Computed values

DD-RSH-CAM run on yttrium oxyselenide (P-3m1), +3.6% equibiaxial strain in (0001) finished: computed electronic band gap = 3.98 eV
MACE-MPA-0 (machine-learned potential) run on CrAuSe4 (P2/m) finished: incompressibility = 41 GPa
PBEsol run on V6C3N (R3) finished: incompressibility = 285 GPa
PBEsol run on Co4Al3Si (P4/mmm) finished: C13 = 157.8 GPa, C33 = 266.8 GPa, C44 = 145.3 GPa, maximum site-projected spin moment = 0.465 μB, ν_H = 0.273, v_L (polycrystal) = 7.292 km/s
TASK run on LaAuSn (P63mc) finished: electronic DOS in a window of about ±0.2 eV centered on the Fermi energy = 0.174 states/eV per atom
HSE06 run on MoPtO4 (I41md) (remark: doubtful) finished: computed electronic band gap = 0.66 eV
optB88-vdW run on CsVI6 (C2/m) finished: net magnetic moment μ = 0.11 μ_B/atom
PET-MAD-S 1.6 (machine-learned potential) run on monoclinic Cu2SiS3, uniaxially strained by +1.2% along [001] finished: cell volume per atom = 17.5 Å³/atom
HSE06 run on CaMg3SnN4 (Cm) finished: computed direct band gap = 2.027 eV
PET-OMAD-S (machine-learned potential) run on Au2In2Sb (P-3m1), uniaxially strained by -4.5% along [11-20] (remark: without LO-TO splitting) finished: highest phonon wavenumber at q = 0 (without LO–TO splitting) = 145 cm-1
rVV10 run on SnSc4S7 (P-3m1) finished: E_form = -1.76 eV atom⁻¹
HSE06+D3(BJ) run on PtSeTe (C2/m), +1.5% [010]/[001] shear strain finished: electronic DOS in a window of about ±0.2 eV centered on the Fermi energy = 0.269 states/eV per atom, ΔE vs. the undeformed cell = 1.062 meV per atom, shear stress = 1.059 GPa